Calculated properties

Within r2SCAN meta-GGA, an O atom (neighbours Ga at 1.88 Å (which has 6 O), Ga at 1.92 Å (5 O), Zn at 1.94 Å (4 O), Zn at 2.37 Å (5 O)) in amorphous mixed oxide of indium, gallium and zinc in the atomic proportions 3:2:1 (defect-free, melt-quenched sample 6) (remark: not checked against measurements; a learned potential made the glass) is found to have an O 1s BE shift (initial state only) vs. mean O BE of the defect-free film of -0.08 eV.
Within rev-vdW-DF2//r2SCAN+rVV10, H2O2 adsorbed on fluorinated bixbyite Y2O3(111), with 3.1 bridging F per nm² (coverage 0.52 per nm², intact) (remark: not checked against measurements; at best metastable, as a reacted form is lower in r2SCAN+rVV10) is found to have an electronic adsorption energy ΔE_ads, exothermic negative of -1.24 eV.
Iridium on the tin site in rutile tin(IV) oxide (charge +1, spin 1, about D2h symmetry, nucleus: O with 1 Ir at 1.94 Å and 2 Sn at 2.15 Å, 1.94 Å from the atom with the most spin, mean of 2 alike) was studied in HSE06 hybrid DFT, where its ¹⁷O hyperfine coupling (Axx + Ayy + Azz)/3 equals -5.05 MHz, its A_dip(¹⁷O) (A∥ = A_iso + 2A_dip) equals -8.44 MHz, its ¹⁷O quadrupolar coupling constant CQ equals 5.99 MHz, its EFG asymmetry parameter η equals 0.79, its atomic spin population (Voronoi partitioning) equals 0.151 electrons and its site-projected net spin of s character (PAW sphere) equals 0.002 electrons.
The band of the bend of OH bonded to Si (mixed with the Si-O stretch of OH bonded to Si; motion of the slab's own bonds; one mode per cell) at the reacting site before the step O-H* + InMe3 → O-InMe2* + CH4 on OH-terminated α-cristobalite SiO2(101) with 4.9 single Si-OH groups per nm² (in-plane cell area of 1.6 nm²) was studied in r2SCAN+rVV10 (remark: not checked against measurements), where its infrared intensity per cell for polarization perpendicular to the surface equals 2.2 km/mol.